Simulation summary

r2SCAN+rVV10 gives Au4InBi2Sb in I4/mmm a partial DOS of Au 5d states at EF per eV and Au atom of 0.12, a partial DOS of In 5s states at EF per eV and In atom of 0.17, a partial DOS of In 5p states at EF per eV and In atom of 0.36, a partial DOS of Bi 6s states at EF per eV and Bi atom of 0.029, a partial DOS of Bi 6p states at EF per eV and Bi atom of 0.74 and a partial DOS of Sb 5s states at EF per eV and Sb atom of 0.059.
DFT-r2SCAN gives NiAs-type nickel monoselenide an electron eff. mass (ab plane) of 0.49 m_e and an electron effective mass along c of 0.66 m_e.